Sc2AuGa3 [P3m1]
functional: DFT-HSE06
lowest optical phonon at the zone centre (negative if imaginary): 97.20 cm⁻¹

AgNiCu₂ [Pmm2, no. 25]
functional: DFT-PBEsol
lowest optical phonon at the zone centre (negative if imaginary): 121.7 cm⁻¹
electron-phonon coupling constant λ: 0.093
electrons' mean free path at 300 K: 32.22 nm